Computed values

[r²SCAN+D4] Zn2Ga2O5 (space group R3m), -1.5% biaxial strain in the (10-10) plane: V/N = 10.7 Å³/atom
[r2SCAN meta-GGA] cubic Cu2GaZr (space group Fm-3m), -1.5% uniaxial strain along [111]: V/N = 14.7 Å³/atom
[r²SCAN+SOC] orthorhombic Si2WZr3 (space group Fmm2): V/N = 17.8 Å³/atom
[DFT (PBEsol)] orthorhombic Al2Ir2NiTi3Zn (space group Amm2) (remark: doubtful): e-ph coupling constant = 0.386, mean free path of electrons at 300 K = 3.017 nm